DFT results

formula; symmetry; system; theory; surface energy γ [J/m^2]
Zr₃Ru₄In intermetallic; R3̄m, #166; (011̄5)-oriented surface; r2SCAN; 2.31